DFT results

According to r²SCAN+rVV10, NaAgZrCl6 (P-31c) has a theoretical Eg^dir of 2.80 eV.
At the hybrid DFT (HSE06) level, C20H12Cd3N14S6 (P-1) shows a theoretical Eg^dir of 3.31 eV and a theoretical energy gap including spin-orbit interaction of 3.28 eV.
At the hybrid DFT (HSE06) level, Ca2HoUO6 (R3) (remark: 4f levels left out) shows a theoretical Eg^dir of 4.06 eV.
According to DFT (r2SCAN), Ta2Ir2InSb (I-42d) has a theoretical Eg^dir of 0.96 eV and a theoretical energy gap including spin-orbit interaction of 0.96 eV.